| Formula | Symmetry | System | Method | Calculated lowest direct bandgap [eV] | measured |
|---|---|---|---|---|---|
| tetragonal ordered MgSn0.5Si0.5P2 | #82 | - | HISS | 2.608 | - |
| rock-salt zinc monoxide | - | +1% [001] uniaxial strain, lateral dimensions fixed | TPSS | 2.044 | unstrained ZnO (P63mc): band gap 3.2 eV (bulk) |
| 8H-carborundum | #186 | - | HISS | 4.459 | SiC (3C, F-43m): smallest direct gap 6.0 eV (298 K) |
| Na3TeH | Pm-3m | - | MGGAC | 4.352 | - |